DFT results

r2SCAN gives Ba2PoO4 in I4/mmm, no. 139 a Ba 5p orbital occupancy per atom of 5.9, a VBM-referenced center of mass of the occupied Ba 5p partial DOS of -13.33 eV, a Po 6p orbital occupancy per atom of 1.6, a VBM-referenced center of mass of the occupied Po 6p partial DOS of -6.08 eV, an O 2p orbital occupancy per atom of 5.1 and a VBM-referenced center of mass of the occupied O 2p partial DOS of -3.72 eV.